## MgCd2SeTe2 [Cm], (010) surface, 6.7 Å film
LAK results
electron affinity (EA): 3.49 eV